Simulation summary

When the dissociative attachment process e + TaO₂I → I + TaO₂⁻ in the gas phase is calculated with r2SCAN-D4//ωB97X-D3(BJ) (remark: not checked against measurements), the thermochemical threshold Eth(0 K) is 1.28 eV.
We ran ωB97X-D3(BJ) on gaseous SiMe2(SiMe3)⁻ (singlet, anion of: dimethyl(trimethylsilyl)silicon) and found that its zero-point energy correction is 5.004 eV.
We ran r2SCAN+rVV10 on 2,2,6,6-tetramethyl-3,5-heptanedione (enol) adsorbed on clean (110) surface of molybdenum (1.54 nm² cell) and found that its d(C_ads–Mo_surf), shortest is 2.18 Å, its d(O_ads–Mo_surf), shortest is 2.10 Å, its relative lengthening of the molecule's most elongated C-O bond upon adsorption is 13 % and its Bader charge of the adsorbate is -1.48 e.
When a W-for-Ga substitution (WGa) in β-gallium sesquioxide (on the Ga site with 6 O neighbours at a mean 2.00 Å, net spin 2 μB at charge +1 and 3 μB at charge 0) is calculated with DFT-r2SCAN (remark: one charge would lose its carrier to a band; the host also self-traps holes; such values missed their lab check), the emission FWHM at 0 K for hole capture in charge state 0 is 0.52 eV.